isotropic Eliashberg theory in PBEsol run on Ta2Nb in I4/mmm, No. 139 finished: superconducting temperature by isotropic Eliashberg theory = 8.8 K
isotropic Eliashberg theory in PBEsol run on TaIrZn in Cmcm, No. 63 finished: superconducting temperature by isotropic Eliashberg theory = 3.4 K